Computed values

With DFT (r2SCAN), we obtain for Ca1 Cu1 Mg2 (space group P4/nmm, No. 129) a mean atoms-in-molecules (AIM) charge on Ca of 1.31 e, a mean atoms-in-molecules (AIM) charge on Mg of 0.67 e and a mean atoms-in-molecules (AIM) charge on Cu of -2.64 e.

Calculations on Sc2Sn5 (space group Pmmn) with DFT (r2SCAN) yield a mean atoms-in-molecules (AIM) charge on Sc of 1.43 e and a mean atoms-in-molecules (AIM) charge on Sn of -0.57 e.

Calculations on Na4Al3Ta(PO4)6 (space group P1) with DFT (r2SCAN) yield a mean atoms-in-molecules (AIM) charge on Na of 0.90 e, a mean atoms-in-molecules (AIM) charge on Al of 2.63 e, a mean atoms-in-molecules (AIM) charge on Ta of 3.15 e, a mean atoms-in-molecules (AIM) charge on P of 3.91 e and a mean atoms-in-molecules (AIM) charge on O of -1.59 e.

With r2SCAN+rVV10, we obtain for metaarsenic acid (space group P21/c, No. 14) a mean atoms-in-molecules (AIM) charge on H of 0.65 e, a mean atoms-in-molecules (AIM) charge on As of 2.84 e and a mean atoms-in-molecules (AIM) charge on O of -1.16 e.

With DFT (r2SCAN), we obtain for Au4 Ca1 Pd1 (space group F-43m, No. 216) a mean atoms-in-molecules (AIM) charge on Ca of 1.48 e, a mean atoms-in-molecules (AIM) charge on Pd of -0.23 e and a mean atoms-in-molecules (AIM) charge on Au of -0.31 e.

Calculations on C4H12Cu2F4N2O4 (space group C2/c, No. 15) with r2SCAN+rVV10 yield a mean atoms-in-molecules (AIM) charge on N of -1.29 e, a mean atoms-in-molecules (AIM) charge on H of 0.48 e, a mean atoms-in-molecules (AIM) charge on Cu of 1.33 e, a mean atoms-in-molecules (AIM) charge on C of 0.55 e, a mean atoms-in-molecules (AIM) charge on O of -1.24 e and a mean atoms-in-molecules (AIM) charge on F of -0.76 e.

With DFT (r2SCAN), we obtain for Hf2InAl (space group P4/mmm) a mean atoms-in-molecules (AIM) charge on Hf of 0.74 e, a mean atoms-in-molecules (AIM) charge on In of -1.04 e and a mean atoms-in-molecules (AIM) charge on Al of -0.43 e.

With r2SCAN+rVV10, we obtain for NaTlTcCl6 (space group P-31c) a mean atoms-in-molecules (AIM) charge on Na of 0.88 e, a mean atoms-in-molecules (AIM) charge on Tl of 0.80 e, a mean atoms-in-molecules (AIM) charge on Tc of 1.73 e and a mean atoms-in-molecules (AIM) charge on Cl of -0.57 e.

Calculations on Ca1 Pd12 (space group P6/mmm, No. 191) with DFT (r2SCAN) yield a mean atoms-in-molecules (AIM) charge on Ca of 1.45 e and a mean atoms-in-molecules (AIM) charge on Pd of -0.12 e.

With DFT (r2SCAN), we obtain for Hf1 N6 Np3 Zr2 (space group C2/m, No. 12) a mean atoms-in-molecules (AIM) charge on Np of 1.60 e, a mean atoms-in-molecules (AIM) charge on Hf of 2.18 e, a mean atoms-in-molecules (AIM) charge on Zr of 2.04 e and a mean atoms-in-molecules (AIM) charge on N of -1.84 e.

Calculations on Si4 Ti3 Zr2 (space group P21/c, No. 14) with DFT (r2SCAN) yield a mean atoms-in-molecules (AIM) charge on Zr of 1.41 e, a mean atoms-in-molecules (AIM) charge on Ti of 1.20 e and a mean atoms-in-molecules (AIM) charge on Si of -1.60 e.

Calculations on Ag1 Br5 Ca1 Hg1 (space group C2/c, No. 15) with r2SCAN+rVV10 yield a mean atoms-in-molecules (AIM) charge on Ag of 0.51 e, a mean atoms-in-molecules (AIM) charge on Ca of 1.56 e, a mean atoms-in-molecules (AIM) charge on Hg of 0.73 e and a mean atoms-in-molecules (AIM) charge on Br of -0.56 e.

Calculations on Br6 In1 K1 Sn2 (space group C2/c, No. 15) with r2SCAN+rVV10 yield a mean atoms-in-molecules (AIM) charge on K of 0.85 e, a mean atoms-in-molecules (AIM) charge on In of 0.75 e, a mean atoms-in-molecules (AIM) charge on Sn of 1.17 e and a mean atoms-in-molecules (AIM) charge on Br of -0.66 e.

With DFT (r2SCAN), we obtain for Au1 Ca3 Pd8 (space group R3m, No. 160) a mean atoms-in-molecules (AIM) charge on Ca of 1.40 e, a mean atoms-in-molecules (AIM) charge on Pd of -0.47 e and a mean atoms-in-molecules (AIM) charge on Au of -0.44 e.

With r2SCAN+rVV10, we obtain for ordered WTe0.5S1.5 (space group P-6m2, No. 187) a mean atoms-in-molecules (AIM) charge on W of 1.27 e, a mean atoms-in-molecules (AIM) charge on Te of -0.29 e and a mean atoms-in-molecules (AIM) charge on S of -0.75 e.

Calculations on MoSeCl3 (space group C2/c) with r2SCAN+U+rVV10 yield a mean atoms-in-molecules (AIM) charge on Mo of 1.67 e, a mean atoms-in-molecules (AIM) charge on Se of -0.02 e and a mean atoms-in-molecules (AIM) charge on Cl of -0.55 e.

Calculations on As1 Ba6 I3 Po2 (space group C2/m, No. 12) with r2SCAN+rVV10 yield a mean atoms-in-molecules (AIM) charge on Ba of 1.28 e, a mean atoms-in-molecules (AIM) charge on As of -1.98 e, a mean atoms-in-molecules (AIM) charge on Po of -1.45 e and a mean atoms-in-molecules (AIM) charge on I of -0.93 e.

Calculations on MgSbSe2Br (space group C2/m) with r2SCAN+rVV10 yield a mean atoms-in-molecules (AIM) charge on Mg of 1.69 e, a mean atoms-in-molecules (AIM) charge on Sb of 1.08 e, a mean atoms-in-molecules (AIM) charge on Se of -0.97 e and a mean atoms-in-molecules (AIM) charge on Br of -0.82 e.

With r2SCAN+U+rVV10, we obtain for Co4(C2O4)(PO4)2·2H2O (space group P21/c, No. 14) a mean atoms-in-molecules (AIM) charge on Co of 1.46 e, a mean atoms-in-molecules (AIM) charge on H of 0.65 e, a mean atoms-in-molecules (AIM) charge on C of 1.76 e, a mean atoms-in-molecules (AIM) charge on P of 3.86 e and a mean atoms-in-molecules (AIM) charge on O of -1.41 e.

With r2SCAN+rVV10, we obtain for C16H28N6O16U2 (space group P-1, No. 2) a mean atoms-in-molecules (AIM) charge on N of -0.58 e, a mean atoms-in-molecules (AIM) charge on H of 0.12 e, a mean atoms-in-molecules (AIM) charge on U of 3.04 e, a mean atoms-in-molecules (AIM) charge on C of 0.46 e and a mean atoms-in-molecules (AIM) charge on O of -0.83 e.

With r2SCAN+rVV10, we obtain for Na2SiO2(OH)2·5H2O (space group P21, No. 4) a mean atoms-in-molecules (AIM) charge on Na of 0.89 e, a mean atoms-in-molecules (AIM) charge on H of 0.63 e, a mean atoms-in-molecules (AIM) charge on Si of 3.31 e and a mean atoms-in-molecules (AIM) charge on O of -1.40 e.

Calculations on Sc8Ga2Si (space group C2/m) with DFT (r2SCAN) yield a mean atoms-in-molecules (AIM) charge on Sc of 1.05 e, a mean atoms-in-molecules (AIM) charge on Ga of -2.63 e and a mean atoms-in-molecules (AIM) charge on Si of -2.88 e.

Calculations on NbW (space group P4/nmm) with DFT (r2SCAN) yield a mean atoms-in-molecules (AIM) charge on Nb of 0.48 e and a mean atoms-in-molecules (AIM) charge on W of -0.48 e.

With r2SCAN+rVV10, we obtain for Na3 Sc2 Te6 U1 (space group C2/m, No. 12) a mean atoms-in-molecules (AIM) charge on Na of 0.85 e, a mean atoms-in-molecules (AIM) charge on Sc of 1.71 e, a mean atoms-in-molecules (AIM) charge on U of 1.71 e and a mean atoms-in-molecules (AIM) charge on Te of -1.28 e.